DFT results

near-interface Ga dangling bond with three N back-bonds at SiO₂ on both polar faces of GaN, 0.7 Å into the GaN from interface 1, the Ga face, (0001), of GaN against SiO2, total charge 0, reaction: Ga• + NH3 → Ga-NH2 + H by RPBE (remark: one path at one site in one model; the released atom ends up bonded, not free; only one step of a longer route, starting from an intermediate; not checked against measurements) => energy of the initial state relative to the neutral dangling bond alone and NH3 in the gas -0.41 eV, energy of the transition state relative to the neutral dangling bond alone and NH3 in the gas 1.04 eV, energy of the final state relative to the neutral dangling bond alone and NH3 in the gas 0.76 eV